First-principles data

gaseous ZrF(OH)3, name: fluorotrihydroxozirconium | ωB97X-D3(BJ) | Zr–F separation 1.927 Å | Zr–O distance (center to ligand) 1.924 Å | min ∠F-Zr-O 108 ° | max. bond angle F-Zr-O 109 ° | angle between two Zr–O bonds 110 °
post-reactive complex for ZrF<sub>4</sub> + SiH<sub>4</sub> → Zr(SiH<sub>3</sub>)F<sub>3</sub> + HF (silylation, gas phase), singlet | ωB97X-D3(BJ) | Zr–F separation for the bond that undergoes scission in the reaction 2.41 Å | MBO(Zr–F) for the bond broken during the reaction 0.22 | H–Si separation for the bond that undergoes scission in the reaction 2.38 Å | MBO(H–Si) for the bond broken during the reaction 0.07 | separation of the zirconium and silicon atoms between which the reaction forms a bond 2.76 Å | Mayer bond index of the Zr-Si bond that the reaction creates 0.82
the gas-phase abstraction ZrF4 + SiH3 → ZrF3 + SiH3F | ωB97X-D3(BJ) | length of the reacting Zr–F bond in the first reactant 1.90 Å | first-reactant Mayer bond order for the Zr–F bond that undergoes reaction 0.92 | first reactant's Hirshfeld charge on zirconium 1.06 e
first-order saddle point along the gas-phase silylation pathway from ZrF<sub>4</sub> + SiH<sub>4</sub> to Zr(SiH<sub>3</sub>)F<sub>3</sub> + HF, singlet path | ωB97X-D3(BJ) | breaking zirconium–fluorine bond distance 2.23 Å | Mayer bond order of the breaking Zr–F bond 0.36 | breaking hydrogen–silicon bond distance 2.00 Å | Mayer bond order of the breaking H–Si bond 0.24 | Zr-Si distance (forming bond) 2.86 Å | MBO(Zr···Si) for the bond being formed 0.66
the transition state of the gas-phase abstraction ZrF4 + H → ZrF3 + HF, doublet path | ωB97X-D3(BJ) | breaking zirconium–fluorine bond distance 2.20 Å | Mayer bond order of the breaking Zr–F bond 0.38 | H-F distance (forming bond) 1.14 Å | MBO(H···F) for the bond being formed 0.47
gaseous ZrF4(NMe3) | PBE0-D3(BJ) | central-atom-to-ligand Zr-F distance 1.916 Å | central-atom-to-ligand Zr-N distance 2.464 Å | intrinsic atomic orbital (IAO) charge of the central Zr atom 1.92 e | Bader charge of the central Zr atom 2.78 e
gaseous ZrF2(NMe2)2⁻, doublet, anion of: bis(dimethylamido)difluorozirconium | ωB97X-D3(BJ) (remark: the ion is at best metastable) | Zr–F distance (center to ligand) 1.999 Å | Zr–N distance (center to ligand) 2.124 Å | angle between two Zr–F bonds 170 ° | F–Zr–N interatomic angle 92 ° | angle between two Zr–N bonds 138 °
the gas-phase ligand exchange ZrF4 + AlH(CH3)2 → ZrHF3 + Al(CH3)2F | ωB97X-D3(BJ) | length of the reacting Zr–F bond in the first reactant 1.90 Å | first-reactant Mayer bond order for the Zr–F bond that undergoes reaction 0.92 | first reactant's Hirshfeld charge on zirconium 1.06 e | reacting Al-H bond distance in reactant 2 1.59 Å | Mayer bond index for the Al-H bond that reacts in the second reactant 0.94 | q<sub>Hirshfeld</sub>(Al) in reactant 2 0.55 e
gaseous ZrF3 | PBE0-D3(BJ) | central-atom-to-ligand Zr-F distance 1.900 Å | intrinsic atomic orbital (IAO) charge of the central Zr atom 1.52 e | Bader charge of the central Zr atom 2.17 e
gas-phase adduct of ZrF<sub>4</sub> with N<sub>2</sub>H<sub>4</sub> preceding protonolysis to Zr(NH<sub>2</sub>NH)F<sub>3</sub> and HF, singlet | ωB97X-D3(BJ) | Zr–F separation for the bond that undergoes scission in the reaction 1.93 Å | MBO(Zr–F) for the bond broken during the reaction 0.82 | H–N separation for the bond that undergoes scission in the reaction 1.01 Å | MBO(H–N) for the bond broken during the reaction 0.98 | separation of the zirconium and nitrogen atoms between which the reaction forms a bond 2.45 Å | Mayer bond index of the Zr-N bond that the reaction creates 0.33
gaseous ZrF2Cl2⁺, doublet, cation of: dichlorodifluorozirconium | ωB97X-D3(BJ) | Zr–F distance (center to ligand) 1.849 Å | Zr–Cl distance (center to ligand) 2.407 Å | angle between two Zr–Cl bonds 67 ° | min ∠Cl-Zr-F 116 ° | max. bond angle Cl-Zr-F 117 ° | angle between two Zr–F bonds 115 °
gaseous ZrF2(OH), name: difluoro(hydroxo)zirconium | ωB97X-D3(BJ) | Zr–F distance (center to ligand) 1.923 Å | Zr–O separation 1.916 Å | angle between two Zr–F bonds 120 ° | F–Zr–O interatomic angle 120 °
the reactant complex of the gas-phase abstraction ZrF4 + SiH3 → ZrF3 + SiH3F, doublet | ωB97X-D3(BJ) | Zr–F separation for the bond that undergoes scission in the reaction 1.91 Å | MBO(Zr–F) for the bond broken during the reaction 0.90 | separation of the silicon and fluorine atoms between which the reaction forms a bond 3.28 Å | Mayer bond index of the Si-F bond that the reaction creates 0.00
gaseous ZrF3⁺, singlet, cation of: zirconium trifluoride | ωB97X-D3(BJ) | Zr–F distance (center to ligand) 1.841 Å | angle between two Zr–F bonds 111 °
gaseous ZrF2Cl⁺, singlet, cation of: chlorodifluorozirconium | ωB97X-D3(BJ) | Zr–F distance (center to ligand) 1.841 Å | Zr–Cl separation 2.254 Å | Cl–Zr–F interatomic angle 111 ° | angle between two Zr–F bonds 111 °
gaseous ZrF(NMe2), name: (dimethylamido)fluorozirconium | ωB97X-D3(BJ) (remark: a ground state's spin is unsure) | Zr–F separation 1.932 Å | Zr–N separation 2.016 Å | F–Zr–N interatomic angle 130 °